First-principles data

compound & symmetry & theory & remark & polycrystalline transverse sound velocity [km s⁻¹] & Debye temperature from elastic constants [K] \\
\hline
Ti4Al3Si4Ge & C2 & PET-OMat-S (machine-learned potential) & - & 3.927 & 524.8 \\
W$_4$Ta$_3$Mo & Pm & PET-OMat-S (machine-learned potential) & - & 2.363 & 305.8 \\
Mg$_3$Cd$_2$Be$_2$ZnS$_8$ & P2 & PET-OMat-S (machine-learned potential) & - & 2.886 & 349.0 \\
SiGe7 & P-43m & PBEsol & - & 3.196 & 373.0 \\
ScAlGa & Imma & PET-OMAD-S (machine-learned potential) & - & 3.618 & 461.5 \\
In$_2$SeS & Pmn2$_1$ & PBE & - & 1.668 & 181.0 \\
Mg$_2$CdZn$_3$O$_6$ & P31m & PBE & - & 2.829 & 403.5 \\
CsErSe₃S & Aem2 & MACE-MPA-0 (machine-learned potential) & not the ground state & 1.797 & 194.9 \\